Simulation summary

## Ba3Au4Sn4 (Immm), (101) surface
PBEsol results
remark: perhaps lowered by a distortion
surface formation energy: 0.7 J/m²